Simulation summary

With r2SCAN+U, we obtain for CaMg$_{14}$TiO$_{16}$ (space group Pmmm, #47) a formation enthalpy of -3.0 eV/atom. With r²SCAN, we obtain for Pb$_2$Cu$_3$B$_4$O$_{11}$ (space group P2/c, #13) a formation enthalpy of -1.8 eV/atom. With r²SCAN, we obtain for Ca$_3$Pd$_7$Ga$_4$ (space group C2/m, #12) a formation enthalpy of -0.8 eV/atom. With r²SCAN, we obtain for MnAuZn (space group P-62m) a formation enthalpy of -0.2 eV/atom. Calculations on Sr$_3$SbSe$_4$ (space group I4/mmm, #139) with r2SCAN+rVV10 yield a formation enthalpy of -1.8 eV/atom. Calculations on CdGaF$_5$·7H$_2$O (space group P-1, #2) with r2SCAN+rVV10 yield a formation enthalpy of -1.5 eV/atom. Calculations on La2Pt6Si (space group P-3m1) with r²SCAN yield a formation enthalpy of -1.1 eV/atom. With r2SCAN+U+rVV10, we obtain for CsYNiCl$_6$ (space group P312, #149) a formation enthalpy of -2.0 eV/atom. Calculations on Ba2CdO2I2 (space group C2/m) with r2SCAN+rVV10 yield a formation enthalpy of -2.2 eV/atom. Calculations on YIrZn$_{11}$ (space group C2/m, #12) with r²SCAN yield a formation enthalpy of -0.3 eV/atom. With r2SCAN+rVV10, we obtain for CsRbUSe3 (space group C2/c) a formation enthalpy of -1.5 eV/atom. With r2SCAN+rVV10, we obtain for La3BiO (space group Pm-3m) a formation enthalpy of -1.7 eV/atom. With r²SCAN, we obtain for CeIr$_2$Zn$_{20}$ (space group Fd-3m, #227) a formation enthalpy of -0.2 eV/atom. With r²SCAN, we obtain for ScMg$_2$In (space group Amm2, #38) a formation enthalpy of -0.3 eV/atom. With r²SCAN, we obtain for Sc$_2$ZrO (space group Cmmm, #65) a formation enthalpy of -1.6 eV/atom. With r2SCAN+rVV10, we obtain for RbNa2PmI6 (space group R3) a formation enthalpy of -1.6 eV/atom.